Compound & System & Theory & Remark & Closest Pd-Ta separation at the solute atom [Å] & Closest Pd-Mo separation at the solute atom [Å] & net Bader charge of the Pd solute [e] & Voronoi volume of the Pd solute [Å^3] \\
\hline
interfacial Pd in Mo(110)/bcc Ta(110) matched in a coincidence cell & ground-state site, 1 solute atom / 0.63 nm², 9:8 surface-cell match, in-plane rotation 19.5°, strain in Ta 1.1% and 1.1% & r2SCAN & an idealized interface, with no sites tried inside the Ta; an atom of the conductor has entered the other material & 2.67 & 2.72 & -1.27 & 16.7 \\